r2SCAN+rVV10 gives the band of the antisymmetric Si-O stretch of O bonded to two Si (one mode per cell) at the reacting site before the step O-SiMe3* + MoO2Cl2 → O-MoO2Cl* + SiMe3Cl (earlier: SiMe3(NMe2) binds at O-H and loses NMe2 as HNMe2) on α-cristobalite SiO2(101) with 4.9 single silanols per nm² (1.6 nm² cell) an average length of the bonds undergoing the stretching vibration of 1.626 angstrom and a Cartesian interatomic force constant along the bond of 25.6 eV/Å². DFT-r2SCAN predicts that a Ga atom (bonded to 4 O; 3.19 Å from the defect) at an O vacancy holding one H (charge +1; as H on metal; the missing O was bonded to 1 In and 2 Ga; nearest metals In at 1.6 Å, Ga at 1.9 Å, Ga at 3.2 Å, In at 3.2 Å and Ga at 3.3 Å) in a-InGaO (In:Ga = 2:1) (remark: not checked against measurements; a learned potential made the glass; includes a lasting rearrangement of the glass; without the cell's charged background, about 0.2 eV higher per unit of positive charge; with the core hole its sign may differ) has an initial-state Ga 1s core-level shift (CLS) from the mean Ga binding energy in the defect-free film of 0.02 eV and an initial-state gallium 1s core-electron binding energy minus that of the same atom without the defect of 0.13 eV. optB88-vdW//rev-vdW-DF2 gives conversion of adsorbed Ru(CH$_{3}$CH(CH$_{2}$)CH$_{3}$)F$_{4}$ to adsorbed Ru(CH$_{3}$C(CH$_{2}$)CH$_{3}$)F$_{4}$ and an adsorbed H atom on Al/Ru-terminated RuAl(110) (remark: the same calculation in rev-vdW-DF2 missed its lab check) a reaction barrier measured from the adsorbed reactant of 0.77 eV. HSE06 on r2SCAN geometries gives an O atom (bonded to 3 In; to 3 In and 1 Zn without the defect; 2.77 Å from the defect) at an O vacancy holding one H (charge +1; as H on metal; the missing O was bonded to 3 In and 1 Zn; nearest metals Zn at 2.0 Å, In at 2.3 Å, In at 2.4 Å, In at 2.8 Å and In at 2.8 Å) in amorphous 5:1:6 indium-gallium-zinc oxide (remark: such values missed their lab check; a learned potential made the glass) a ¹⁷O quadrupolar coupling constant C_Q of 4.76 MHz. DFT-r2SCAN predicts that an O atom (bonded to 1 In and 2 Ga; 3.69 Å from the defect) at an O vacancy holding one H (charge -1; as H on metal; the missing O was bonded to 1 In and 2 Ga; nearest metals Ga at 1.8 Å, Ga at 2.0 Å, In at 2.5 Å, Zn at 3.3 Å and Ga at 3.4 Å) in amorphous 1:4:1 indium-gallium-zinc oxide (remark: not checked against measurements; a learned potential made the glass; it may ionize in a larger cell; metals trap two of the electrons, and in HSE06 such forms are almost never as stable as charge +1; without the cell's charged background, about 0.2 eV higher per unit of positive charge; with the core hole its sign may differ) has an initial-state O 1s core-level shift (CLS) from the mean O binding energy in the defect-free film of -0.17 eV and an initial-state oxygen 1s core-electron binding energy minus that of the same atom without the defect of 0.06 eV. r2SCAN+rVV10 predicts that initially clean Ag(111) after adsorption of 4.6 F atoms per nm² (0.86 nm² supercell) (remark: this method missed its lab check on level shifts) has a Φ of 5.96 eV and a work-function difference, modified minus unmodified surface of 1.45 eV. LC-ωPBE-D3(BJ)/SMD//B3LYP-D4 gives the aqueous oxidation of the Si-H bond of SiH(GeH$_{3}$)$_{2}$-H (a SiGe cluster model) by peracetic acid with HF (extra explicit H2O: 3, etchant: 1 M and preassociated, oxidation: single-step) (remark: this method missed its lab check; the change with temperature is unreliable) a log10 of the per-bond transition state theory rate in s⁻¹ at 80 °C with 1 M preformed etchant complex of -12.0. rev-vdW-DF2 predicts that the reaction N2O* → NO* + N* on Mo(110) precovered with 2.3 (EtCp) per nm² (1.75 nm² cell) (remark: this method missed its lab check on clean surfaces' barriers) has a transition-state energy relative to the separately adsorbed products of 2.22 eV and a TS energy vs. gas-phase reactant of -2.62 eV. PBEsol on HSE06 geometries predicts that Ti at an interstitial site in Si (charge 0, spin 1, about C3v symmetry, nucleus: Si with 4 Si at 2.33 to 2.36 Å, 4.8 Å from the atom with the most spin, mean of 3 alike) (remark: the ground state is unsure; the isotropic part lacks core polarization) has an A$_{iso}$(²⁹Si) of -12.5 MHz and a silicon-29 dipolar hyperfine coupling constant (A∥ − A$_{iso}$)/2 of -0.59 MHz. DD-PBE0 gives the H_i defect in amorphous In-Ga-Sn-Zn oxide (In:Ga:Sn:Zn = 2:1:1:2) (remark: a learned potential made the glass; leaves out levels buried in the valence band) a SD over sites of the filled KS level of H, q = -1 of 0.19 eV. DFT-r2SCAN predicts that an In atom (bonded to 4 O; 3.69 Å from the defect) at an O vacancy holding one H (charge +1; as H on metal; the missing O was bonded to 2 In and 2 Zn; nearest metals Zn at 1.9 Å, In at 2.2 Å, In at 2.4 Å, Zn at 2.7 Å and Zn at 3.6 Å) in amorphous In-Zn oxide (In:Zn = 1:5) (remark: not checked against measurements; a learned potential made the glass; without the cell's charged background, about 0.2 eV higher per unit of positive charge; with the core hole its sign may differ) has an initial-state In 1s core-level shift (CLS) from the mean In binding energy in the defect-free film of 0.53 eV and an initial-state indium 1s core-electron binding energy minus that of the same atom without the defect of 0.03 eV. HSE06 on r2SCAN geometries predicts that a Ga atom (neighbours O at 1.80, 1.83 and 1.85 Å; H at 1.71 Å; nearest metal Ga at 3.04 Å; 1.71 Å from the defect) at an O vacancy holding two H (charge +2; as one H on metal and a hydroxyl; the missing O was bonded to 3 Ga; nearest metals Ga at 1.9 Å, Ga at 1.9 Å, Ga at 3.1 Å, Ga at 3.8 Å and Ga at 3.9 Å) in a-InGaO (In:Ga = 1:5) (remark: such values missed their lab check; a learned potential made the glass) has a gallium-71 quadrupolar coupling C_Q of 21.1 MHz and an asymmetry η$_{Q}$ of the quadrupole coupling tensor of 0.57. HSE06-D3(BJ)//r2SCAN+rVV10 predicts that the etch step (*Ge)(*GeH)2GeH + F2(g) → (*Ge)(*GeH)2GeF + HF(g) (F2 replacing H) on Ge(110) with a monolayer of H (one on each outermost Ge atom) (cell area 1.36 nm²) (remark: its k-points omit Γ, so the gap may be too wide) has a computed initial thin-slab band gap including surface states of 2.47 eV, a highest occupied orbital energy of the initial slab on the absolute vacuum scale of -5.13 eV, an E$_{LUMO}$ − E$_{vac}$ of the slab before reaction of -2.66 eV, a computed electronic band gap of the thin slab model at the end of the step, including surface states, with any evolved gas removed of 2.47 eV, a highest occupied energy level of the slab relative to vacuum after the reaction step and removal of any gaseous product of -5.36 eV and a lowest unoccupied orbital energy ε$_{LUMO}$ of the slab relative to E$_{vac}$ (post-step, any volatile product removed) of -2.89 eV. PBE0-D3(BJ)/SMD//B3LYP-D4 gives the aqueous cleavage of the Zn-O bond of Zn(OH)(H2O)2-OZn(OH)(H2O)2 (a cluster model of an oxide of In, Ga, Zn or Sn, such as IGZO or ITO) by NH2OH (by its O) (3 additional explicit H₂O, etchant at 1 mol L⁻¹, path starting with binding of the new group at the metal center) (remark: this method missed its lab check; the metal has fewer neighbors than in many solids, so may react far more easily than its film; the metal may hold too few waters; ωB97M-V's barriers on metals are below measured ones; forms with a further bridge, which can be much lower, were left out) a Gibbs energy of activation at 25 °C taken as the largest increase from the reactants or any preceding minimum on or off the reaction path of 32.2 kJ mol⁻¹ and a log10 of the pseudo-first-order Eyring rate constant per bond in s⁻¹ at 25 °C and 1 mol/L etchant of 7.2. r2SCAN on HSE06 geometries gives Sn on Hf's site next to interstitial Cu in monoclinic HfO2 in P21/c (charge +2, spin 1/2, about C1 symmetry, nucleus: Hf with 7 O at 2.05 to 2.21 Å, 2.96 Å from the atom with the most spin) (remark: hardly checked against measurements for such a metal; the isotropic part lacks core polarization) a ¹⁷⁷Hf isotropic hyperfine parameter a$_{iso}$ of -4.44 MHz and a ¹⁷⁷Hf anisotropic hyperfine parameter b (A∥ = a + 2b) of 0.17 MHz. r2SCAN with a full core hole gives an O atom (neighbours Zn at 1.93 Å (which has 4 O), Zn at 1.98 Å (4 O), Zn at 1.99 Å (3 O), Zn at 2.23 Å (4 O); 3.94 Å from the defect) at an O vacancy (charge +2; the missing O was bonded to 4 Zn; nearest metals Zn at 2.0 Å, Zn at 2.2 Å, Zn at 2.6 Å, Zn at 2.9 Å and Zn at 3.3 Å) in a-GaZnO (Ga:Zn = 1:5) (1 eV broadening applied, energy calibrant: measured ZnO peak) (remark: such values missed their lab check; a learned potential made the glass) an energy of the 5th of 5 peaks in the oxygen K-edge X-ray absorption spectrum of 544.0 eV. RPBE on r2SCAN geometries gives dissolved Re in RuTi in Pm-3m (rich limits set by the pure elements or spontaneous vacancies, ignoring other compounds) (remark: the same calculation in r2SCAN missed its lab check; may not be converged with the cell's size; this route is in doubt) an equilibrium activation energy for diffusion by the Ti vacancy mechanism, relative to its most stable site (Ru-rich limit) of 5.43 eV and an equilibrium activation energy for diffusion by the Ti vacancy mechanism, relative to its most stable site (Ti-rich limit) of 9.87 eV. r2SCAN+rVV10 gives the reaction Sb (adatom) + Si (top layer) → Sb (top layer) + Si (adatom) (an adatom's exchange into the top layer) on clean strained Si(001)-(2×1), ε$_{∥}$ = −1.5% (2.29 nm² supercell) (remark: not checked against measurements) a reaction energy of -0.34 eV. r2SCAN+rVV10//rev-vdW-DF2 gives CH$_{3}$O adsorbed on Ru(0001) precovered with 3.1 Me-amd per nm² (1.59 nm² cell, Me-amd: N,N'-dimethylacetamidinate) (remark: the same calculation in rev-vdW-DF2 missed its lab check on clean surfaces) a ΔE$_{f}$ (vs. CH$_{4}$(g), H$_{2}$O(g), H$_{2}$(g)) of 0.96 eV. CCSD(T)//ωB97X-D3(BJ) gives the gas-phase dissociative ionization e⁻ + SeCl(NEt2) → Se(NEt2)⁺ + Cl + 2 e⁻ (remark: not checked against measurements) a reaction threshold energy from thermochemistry at 0 K of 9.92 eV. r2SCAN+rVV10 predicts that Hf$_{0.5}$Zr$_{0.5}$O$_{2}$ in the polar orthorhombic Pca2_1 structure with Al replacing 3.12% and Gd replacing 3.12% of the cations, charge-balanced by vacancies on 1.56% of the O sites (zero external stress, random alloy modelled by one Hf$_{15}$Zr$_{15}$AlGdO$_{63}$ SQS) has a mean Al charge state from Bader partitioning, positive for electron loss of 2.57 e, a mean Hf charge state from Bader partitioning, positive for electron loss of 2.73 e, a mean Zr charge state from Bader partitioning, positive for electron loss of 2.69 e, a mean Gd charge state from Bader partitioning, positive for electron loss of 2.21 e and a mean O charge state from Bader partitioning, positive for electron loss of -1.37 e. r2SCAN molecular dynamics predicts that the recoil ejection of Al from the surface of clean Al(100) (out-of-plane outward kick to Al, surface bonds 12 Al-Al, 2.03 Å below the highest atom, 1.27 nm² cell, T 0 K) (remark: this method missed its lab check on differences between elements' cohesive energies; not converged with the k-mesh; it probably has to squeeze past another atom; from the kinematics of one elastic head-on hit from behind, so not a sputtering threshold) has a He ion energy required to give the threshold recoil in a head-on elastic collision of 26.2 eV, a Ne ion energy required to give the threshold recoil in a head-on elastic collision of 12.0 eV, an Ar ion energy required to give the threshold recoil in a head-on elastic collision of 12.2 eV, a Kr ion energy required to give the threshold recoil in a head-on elastic collision of 16.0 eV, a Xe ion energy required to give the threshold recoil in a head-on elastic collision of 20.8 eV and a min. e-beam energy for threshold recoil of 129 keV. RPBE//rev-vdW-DF2 predicts that breakdown of Ir(CH$_{2}$CHCH$_{2}$)$_{3}$* into Ir(CH$_{2}$CHCH$_{2}$)$_{2}$* and CH$_{2}$CHCH$_{2}$* on an Ir(111) surface carrying a preadsorbed O layer of 7.4 atoms per nm² (supercell area of 1.61 nm²) (remark: the reactant is unbound in this method, so this means little) has a reaction barrier measured from the adsorbed reactant of 0.64 eV. DFT-r2SCAN gives S_Ti at the coincidence-site interface between C54 TiSi$_{2}$(001) and wz-AlN(000-1) terminated by N (one solute atom per 0.79 nm², matched at 4:9 surface cells, rotated by 0.1°, AlN strained by 2.5% and 1.9%, with a the shortest axis and c the longest) (remark: not checked against measurements; an idealized interface, with no sites tried inside the AlN; may depend strongly on the coverage; the conductor would break within itself first; the fracture surfaces are metastable) a free-surface segregation energy from a substitutional site in bulk TiSi$_{2}$ (negative if bound), solute on the TiSi$_{2}$ fracture surface of -5.52 eV. DFT-HSE06 predicts that interstitial O near the interface of SiO$_{2}$ on Si(001) subjected to 1.5% biaxial tensile strain (in a-SiO$_{2}$, 5.1 Å from interface 2, nearest neighbours 1 O + 1 Si (q = 0) and 2 Si (q = -2)) (remark: one site in one model; the defect moves or rebonds away from this site; its depth differs with its charge) has a net spin magnetic moment in charge state -1 of 1 μB, a minimum bond length at the O atom (O–Si bond), charge state -1 of 1.578 angstrom, a q$_{IAO}$(O), charge state -1 of -0.90 e and a Hirshfeld spin on the main spin-bearing atom, O, q = -1 of 0.82 μB. a mean-field microkinetic model on r2SCAN+rVV10//rev-vdW-DF2 (worse than guessing on published processes) gives platinum thermal ALD on Pt(111), metal precursor Pt(CH$_{3}$)$_{2}$(CO)$_{2}$, co-reactant 1,3-C6H8 (1,3-cyclohexadiene) (doses: 10 Pa for 2 s then 100 Pa for 10 s, with 5 s purges, chd: 1,3-cyclohexadiene) (remark: this model missed its lab check; the model has no sink for the precursor's carbon, so any that stays limits growth; self-limited growth, with solid C favoured) a net Pt atom uptake per ALD cycle at 300 °C of 2.7 atoms/nm². RPBE gives Ta in Im-3m (under [111] uniaxial tensile stress) (remark: past the first instability in r2SCAN) a true axial stress σ$_{t}$ under 20% tensile strain of 20.1 GPa. ωB97M-V//ωB97X-D3(BJ) gives the bimolecular oxidative-addition reaction between IrH(CO)$_{3}$(g) and HI(g) producing IrH$_{2}$I(CO)$_{3}$(g) an Eckart κ(T) for the highest transition state at T = 100 °C of 1, an Eckart κ(T) for the highest transition state at T = 200 °C of 1, an Eckart κ(T) for the highest transition state at T = 300 °C of 1 and an Eckart κ(T) for the highest transition state at T = 400 °C of 1. DFT-r2SCAN predicts that Ga at the coincidence interface of Cu(111) with N-terminated TiN(111) (most stable site, one solute atom per 0.66 nm², matched at 4:3 surface cells, rotated by 30°, TiN strained by -2.4% and -2.4%) (remark: an idealized interface, with no sites tried inside the TiN) has a minimum Ga-Cu distance from the solute of 2.45 angstrom, a Ga solute charge from Bader analysis of 0.29 e and a V$_{Voronoi}$ of the Ga solute of 11.6 Å³. TASK on r2SCAN+rVV10 geometries predicts that a shorted capacitor of polar (Pca21) ZrO2 (001) between W(110) electrodes (8 cation planes thick, bcc W strained to fit the film, abrupt single-domain model, polarization counted from cubic fluorite, with 1/2 O added and 1/2 H added for each outermost cation at its top interface, at the top electrode) (remark: the same calculation in r2SCAN+rVV10 missed its lab check; includes any change in the interface's bonding) has a change in electron Schottky barrier height on polarization reversal (P away from minus toward the electrode) of 0.17 eV. LAK on r2SCAN geometries gives an O atom (neighbours Zn at 2.02 Å (which has 4 O), In at 2.15 Å (4 O), In at 2.27 Å (6 O), In at 2.32 Å (3 O); 4.35 Å from the defect) at an O vacancy holding one H (charge 0; as H on metal; the missing O was bonded to 3 In and 1 Zn; nearest metals Zn at 1.8 Å, In at 2.2 Å, In at 2.4 Å, In at 2.4 Å and Ga at 3.7 Å) in amorphous-phase InGaZnO$_{4}$ (remark: a learned potential made the glass; it may ionize in a larger cell; this form is never the stable one in HSE06) a spin-up minus spin-down s-electron count in the atomic PAW sphere of 0.008 electrons and a p-orbital spin population in the atom's PAW sphere of 0.047 electrons. DFT-HSE06 predicts that a substitutional Y impurity at the La site in hexagonal La$_{2}$O$_{3}$ in P-3m1 (charge -1, spin 1/2, about Cs symmetry, nucleus: O with 1 Y at 2.28 Å and 3 La at 2.30 to 2.35 Å, 4.57 Å from the atom with the most spin) (remark: the defect's images may have set the spin's place) has an isotropic ¹⁷O HFCC of -2.17 MHz, a ¹⁷O dipolar hyperfine coupling T (A∥ = a$_{iso}$ + 2T) of -3.48 MHz, a ¹⁷O quadrupolar coupling constant C$_{Q}$ of 0.88 MHz, an asymmetry of the EFG tensor of 0.86, a N↑ − N↓ in the atom's Voronoi cell of 0.063 electrons and a p-orbital spin population in the atom's PAW sphere of 0.013 electrons.